| compound | system | method | remark | transition-state energy relative to the adsorbed reactant [eV] |
|---|---|---|---|---|
| the reaction MoO2(acac)2* → MoO2(CH3C(O)CC(CH3)O)(acac)* + H* on Mo(110) precovered with 24.0 B per nm² | 1.75 nm² cell, acac: acetylacetonate | optB88-vdW//rev-vdW-DF2 | the same calculation in rev-vdW-DF2 missed its lab check on clean surfaces' barriers; a ligand has nearly left the adsorbed molecule; the barrier may be too high, as the path starts above the reactants' lowest state; the search may have missed a lower arrangement of the layer | 1.90 |